Simulation summary

perovskite LaPdO₃, at the r2SCAN equilibrium geometry, lattice constants ordered c < a < b by r2SCAN meta-GGA -> ballistic conductance per unit area across the (111) plane 0.413 ×10¹⁵ S/m²
PdCu4 [P42/m], r2SCAN structure by r2SCAN + spin-orbit coupling -> ballistic conductance per unit area across the (001) plane 0.825 ×10¹⁵ S/m², ballistic conductance per unit area across the (100) plane 0.729 ×10¹⁵ S/m², ballistic conductance per unit area across the (110) plane 0.733 ×10¹⁵ S/m², ballistic conductance per unit area across the (101) plane 0.755 ×10¹⁵ S/m², ballistic conductance per unit area across the (111) plane 0.734 ×10¹⁵ S/m²
Pt₂Si₃ [No. 194], at the r2SCAN equilibrium geometry by r2SCAN meta-GGA -> ballistic conductance per unit area across the (0001) plane 0.488 ×10¹⁵ S/m², ballistic conductance per unit area across the (10-10) plane 0.619 ×10¹⁵ S/m², ballistic conductance per unit area across the (11-20) plane 0.617 ×10¹⁵ S/m², ballistic conductance per unit area across the (10-11) plane 0.608 ×10¹⁵ S/m²
ZrPtSi [No. 62], r2SCAN-optimized geometry with lattice parameters b < a < c by r2SCAN meta-GGA -> ballistic conductance per unit area across the (001) plane 0.0516 ×10¹⁵ S/m², ballistic conductance per unit area across the (100) plane 0.0452 ×10¹⁵ S/m², ballistic conductance per unit area across the (010) plane 0.0656 ×10¹⁵ S/m², ballistic conductance per unit area across the (110) plane 0.0625 ×10¹⁵ S/m², ballistic conductance per unit area across the (101) plane 0.0490 ×10¹⁵ S/m², ballistic conductance per unit area across the (011) plane 0.0628 ×10¹⁵ S/m²
LaRu2Al2B [P4/mmm], r2SCAN structure by LAK -> ballistic conductance per unit area across the (001) plane 0.339 ×10¹⁵ S/m², ballistic conductance per unit area across the (100) plane 0.285 ×10¹⁵ S/m², ballistic conductance per unit area across the (110) plane 0.272 ×10¹⁵ S/m², ballistic conductance per unit area across the (101) plane 0.323 ×10¹⁵ S/m², ballistic conductance per unit area across the (111) plane 0.301 ×10¹⁵ S/m²
Lu₂ReC₂ [No. 62], r2SCAN-optimized geometry with lattice parameters b < a < c by GGA-PBEsol -> ballistic conductance per unit area across the (001) plane 0.250 ×10¹⁵ S/m², ballistic conductance per unit area across the (100) plane 0.320 ×10¹⁵ S/m², ballistic conductance per unit area across the (010) plane 0.301 ×10¹⁵ S/m², ballistic conductance per unit area across the (110) plane 0.321 ×10¹⁵ S/m², ballistic conductance per unit area across the (101) plane 0.291 ×10¹⁵ S/m², ballistic conductance per unit area across the (011) plane 0.311 ×10¹⁵ S/m²
CuBe2 [Fd-3m] by r2SCAN meta-GGA (remark: not checked against measurements) -> ballistic conductance per unit area across the (001) plane 0.573 ×10¹⁵ S/m², ballistic conductance per unit area across the (110) plane 0.560 ×10¹⁵ S/m², ballistic conductance per unit area across the (111) plane 0.552 ×10¹⁵ S/m², ⟨G/A⟩ in the ballistic limit, averaged over all plane normals 0.563 ×10¹⁵ S/m²
V₃GeC [No. 63], crystal structure from r2SCAN, cell edges a, c, b in order of increasing length by LAK -> ballistic conductance per unit area across the (111) plane 0.426 ×10¹⁵ S/m²
HfCuSi [No. 62], r2SCAN-optimized geometry with lattice parameters b < a < c by r2SCAN meta-GGA -> ballistic conductance per unit area across the (111) plane 0.395 ×10¹⁵ S/m²
W₂OsB₂ [No. 58], at the r2SCAN equilibrium geometry, lattice constants ordered c < a < b by r2SCAN meta-GGA -> ballistic conductance per unit area across the (111) plane 0.608 ×10¹⁵ S/m²
LaPtGa [Pnma], r2SCAN structure, axes b < a < c by HSE06 hybrid DFT -> ballistic conductance per unit area across the (001) plane 0.288 ×10¹⁵ S/m², ballistic conductance per unit area across the (100) plane 0.307 ×10¹⁵ S/m², ballistic conductance per unit area across the (010) plane 0.339 ×10¹⁵ S/m², ballistic conductance per unit area across the (110) plane 0.346 ×10¹⁵ S/m², ballistic conductance per unit area across the (101) plane 0.304 ×10¹⁵ S/m², ballistic conductance per unit area across the (011) plane 0.333 ×10¹⁵ S/m²
ScFeB₄ [No. 55], at the r2SCAN equilibrium geometry, lattice constants ordered c < a < b by HSE06 hybrid DFT -> ballistic conductance per unit area across the (111) plane 0.0891 ×10¹⁵ S/m²